Compound & Space group & Functional & Remark & Result & lab value \\
\hline
SrCaNd2Co4 & Pm & r2SCAN & 4f moments left out & maximum on-site magnetic moment 1.60 μB; saturation magnetization 0.00 T; magnitude of the spin polarisation P at the Fermi energy 0.00 %; energy change from FM to the most stable non-FM ordering -35 meV per magnetic atom & - \\
KLaTc$_2$O$_6$ & Cmmm & HSE06 & - & maximum on-site magnetic moment 1.51 μB; saturation magnetization 0.00 T; energy change from FM to the most stable non-FM ordering -311 meV per magnetic atom & - \\
Ti$_2$MoFe$_6$ & P3m1 & r2SCAN & - & maximum on-site magnetic moment 2.66 μB; saturation magnetization 1.22 T; magnitude of the spin polarisation P at the Fermi energy 4 % & - \\
Cs$_4$TlCl$_6$ & P4/mnc & r2SCAN+rVV10 & - & maximum on-site magnetic moment 0.22 μB; saturation magnetization 0.00 T; energy change from FM to the most stable non-FM ordering -6 meV per magnetic atom & - \\
FeBSe3 & C2/m & r2SCAN+rVV10 & - & maximum on-site magnetic moment 2.11 μB; saturation magnetization 0.00 T; energy change from FM to the most stable non-FM ordering -37 meV per magnetic atom & - \\
FeAuSi$_2$ & P4/mmm & r2SCAN & - & maximum on-site magnetic moment 1.41 μB; saturation magnetization 0.00 T; magnitude of the spin polarisation P at the Fermi energy 0.00 %; energy change from FM to the most stable non-FM ordering -35 meV per magnetic atom & - \\
D8m Cr$_5$Si$_3$ & - & r2SCAN & - & maximum on-site magnetic moment 2.34 μB; saturation magnetization 0.00 T; magnitude of the spin polarisation P at the Fermi energy 0.00 %; energy change from FM to the most stable non-FM ordering -91 meV per magnetic atom & - \\
L10 manganese aluminum & - & r2SCAN & - & maximum on-site magnetic moment 3.17 μB; saturation magnetization 0.00 T; magnitude of the spin polarisation P at the Fermi energy 0.00 %; energy change from FM to the most stable non-FM ordering -47 meV per magnetic atom & MnAl (L1_0, P4/mmm): saturation magnetisation = 0.704 T; MnAl (τ, P4/mmm): ordered moment = 1.94 μB (for Mn) \\
Mg2Hf2VN5 & C2/m & r2SCAN & - & maximum on-site magnetic moment 1.34 μB; saturation magnetization 0.00 T; energy change from FM to the most stable non-FM ordering -102 meV per magnetic atom & - \\
Tm5ZrMnCo9Si2 & P3m1 & r2SCAN & 4f moments left out & maximum on-site magnetic moment 2.75 μB; saturation magnetization 0.41 T; magnitude of the spin polarisation P at the Fermi energy 5 %; energy change from FM to the most stable non-FM ordering 8 meV per magnetic atom & - \\
Zn$_2$MnSnO$_6$ & P222$_1$ & r2SCAN+U+rVV10 & - & maximum on-site magnetic moment 2.67 μB; saturation magnetization 0.00 T; energy change from FM to the most stable non-FM ordering -2 meV per magnetic atom & - \\
TaFe$_6$P$_4$ & P$\bar{6}$m2 & r2SCAN & - & maximum on-site magnetic moment 2.06 μB; saturation magnetization 0.00 T; magnitude of the spin polarisation P at the Fermi energy 0.00 % & - \\